First-principles data

| Crystal | Symmetry | Method | States at Fermi level with spin-orbit coupling [per eV per atom] | Cohesive energy with spin-orbit coupling [eV/atom] |
|---|---|---|---|---|
| RhIrPt2 | R3m | r2SCAN meta-GGA | 1.40 | 5.48 |